{"compound": "fcc Cu Σ9 (114)[1-10] symmetrical tilt grain boundary with P impurity", "system": "substituting for Cu 1.0 Å from the boundary plane, one solute atom per 1.08 nm²", "method": "DFT-r2SCAN", "remark": "this method missed its lab check", "impurity segregation energy with respect to the substitutional position in bulk Cu (negative = attractive) [eV]": -0.16}